DFT results

| compound | case | theory | remark | harm. freq. [1/cm] |
|---|---|---|---|---|
| alpha-cristobalite SiO₂ (101) surface carrying 4.9 × 10¹⁴ single silanols/cm² | band of the symmetric Si-C stretch of CH3 bonded to Si (one mode per cell) at the reacting site after the step O-H* + SiMe3(NMe2) → O-SiMe3* + HNMe2, A_cell = 1.6 nm² | HSE06-D3(BJ) | such values missed their lab check in r2SCAN+rVV10; the product may have lower forms; less sure, as it couples to atoms that were held | 605 |